With DFT (r2SCAN), we obtain for Zr3AgO (Cmcm) a shear modulus of 63.6 GPa, a Young's modulus of 166 GPa, a Poisson ratio of 0.31, a density of 7.50 g/cm³, a hydrostatic bulk modulus of 142 GPa and a universal anisotropy index of 0.07.